According to r2SCAN with HSE06 band edges, Si(001) contacted by ScSi (remark: this method failed its lab check) has a barrier height ΦBn of 0.26 eV and a barrier height ΦBp of 0.86 eV.
At the r2SCAN+rVV10 with HSE06 band edges level, a film of rhombohedral PdCoO2(0001) on tetragonal CdAs2(110) (remark: this method failed a lab check: a barrier's change between two metals on one substrate) shows a barrier height ΦBn of 0.12 eV and a barrier height ΦBp of 0.79 eV.
At the r2SCAN+rVV10 with HSE06 band edges level, P21/c As2S3(010) on Fm-3m SrSe(100) shows a VBO (As2S3 relative to SrSe) of -0.83 eV and a CBO (As2S3 relative to SrSe) of -1.07 eV.
According to r2SCAN+rVV10 with HSE06 band edges, a film of cubic Ni(111) on cubic BP(111)B (remark: this method failed a lab check: a barrier's change between two metals on one substrate) has a barrier height ΦBn of 0.92 eV and a barrier height ΦBp of 1.03 eV.
At the r2SCAN+rVV10 with dielectric-dependent hybrid r2SCAN band edges level, P-4m2 AlInAs2(112) [zincblende (110)] on I-42d CdGeAs2(110), fit 3 (remark: not checked against measurements) shows a VBO (AlInAs2 relative to CdGeAs2) of -0.26 eV and a CBO (AlInAs2 relative to CdGeAs2) of 0.88 eV.
At the r2SCAN+rVV10 level, trigonal Ta2C(01-11) on cubic PbS(100) (remark: this method failed a lab check: work of separation) shows a work of separation per unit area of 2.01 J m-2.
According to dielectric-dependent PBE0, the a-Ta0.6B0.4O2.1/4H-SiC interface (remark: a learned potential made the glass) has a calculated gate dielectric bandgap of 6.446 eV.
At the r2SCAN+rVV10 with HSE06 band edges level, a film of tetragonal Ta5Ge3(101) on hexagonal AgCoO2(0001) (remark: this method failed a lab check: a barrier's change between two metals on one substrate) shows a barrier height ΦBn of 0.42 eV and a barrier height ΦBp of 2.38 eV.
At the r2SCAN+rVV10 level, cubic LaTe(100) on cubic LaBi(100) shows a work of separation per unit area of 1.34 J m-2, a shortest interatomic distance across the interface of 3.25 Å and a contact potential difference (CPD) of -1.08 eV.
At the a dielectric-dependent hybrid+SOC level, a SrxCa1−xSnO3 (x = 0.5)/KNbO3 heterostructure on a (001) GdScO3 substrate shows a VBO (Sr0.5Ca0.5SnO3 relative to KNbO3) of -0.679 eV, a calculated band gap Eg of Sr0.5Ca0.5SnO3 of 4.788 eV and a calculated band gap Eg of KNbO3 of 2.932 eV.
According to r2SCAN meta-GGA, S in place of Si at the interface of GaP on Si(001) (1.69×10¹⁴ per cm²) has an interfacial segregation energy (Si bulk reference) of -0.25 eV.
According to r2SCAN+rVV10, P4mm PbTiO3(100) on F-43m ZnTe(110) has a work of separation per unit area of 0.51 J m-2, a shortest interatomic distance across the interface of 1.99 Å and an interface dipole potential step ΔV of -0.51 eV.